First-principles data

Within DFT-r2SCAN, the (010) surface of Ga2NP (space group Cm) (8.8 Å film) (remark: doubtful: the cell isn't fully relaxed) is found to have an electron affinity of 4.2 eV. Within r²SCAN+D3(BJ), Ba<sub>2</sub>HfO<sub>4</sub> (0 0 1) (space group I4/mmm) (d<sub>slab</sub> = 20.0 Å) (remark: doubtful: the cell, or its vacuum, may be too small for this result) is found to have an electron affinity of 0.6 eV. Sn<sub>3</sub>Se<sub>4</sub> (0 0 1) (space group C2/m) (d<sub>slab</sub> = 6.2 Å) was studied in TM, where its electron affinity equals 4.0 eV. LiRaFeF<sub>6</sub> (11-20) (space group P312) (d<sub>slab</sub> = 8.0 Å) was studied in DFT-HSE06, where its electron affinity equals 3.8 eV. Within DFT-HSE06, MgPb<sub>6</sub>S<sub>7</sub> (0 0 1) (space group C2/m) (d<sub>slab</sub> = 9.1 Å) is found to have an electron affinity of 3.0 eV. ScHfTaO<sub>6</sub> (1 0 0) (space group P4<sub>2</sub>nm) (d<sub>slab</sub> = 9.6 Å) was studied in DFT-HSE06, where its electron affinity equals 3.5 eV. The (010) surface of CdGePAs (space group Cc) (8.2 Å film) was studied in DFT (LDA), where its electron affinity equals 4.6 eV. The (1 0 0) surface of titanium monotelluride (TiTe) (space group Pnma) (d<sub>slab</sub> = 10.1 Å) was studied in HISS+SOC (remark: doubtful), where its electron affinity equals 4.5 eV. Within DFT-HSE06, the (111) surface of Cs2MnBr6 (space group Fm-3m) (12.2 Å film) is found to have an electron affinity of 5.4 eV. CaCuAs (1 1 0) (space group I4<sub>1</sub>md) (d<sub>slab</sub> = 5.8 Å) was studied in HSEsol+SOC (remark: doubtful: this k-mesh is coarse for a metal), where its electron affinity equals 3.3 eV. Within r²SCAN+D3(BJ), the (0 0 1) surface of barite (barium sulfate) (d<sub>slab</sub> = 7.1 Å) is found to have an electron affinity of 0.9 eV. ScPbIO<sub>6</sub> (11-20) (space group P312) (d<sub>slab</sub> = 5.4 Å) was studied in DFT-HSE06, where its electron affinity equals 4.3 eV. GaAl<sub>2</sub>AsSb<sub>2</sub> (0 1 0) (space group Cm) (d<sub>slab</sub> = 6.4 Å) was studied in DFT-HSE06, where its electron affinity equals 4.7 eV. The (11-20) surface of SnGe4SSe4 (space group R3m) (7.9 Å film) was studied in HLE16, where its electron affinity equals 4.5 eV. ordered HgSe<sub>0.2</sub>Te<sub>0.8</sub> (1 0 0) (space group I-4) (d<sub>slab</sub> = 15.3 Å) was studied in DFT-r2SCAN, where its electron affinity equals 4.4 eV. a NaLiZnSe₂(110) slab (space group C2/m) (thickness t = 7.6 Å) was studied in DFT-r2SCAN, where its electron affinity equals 2.7 eV.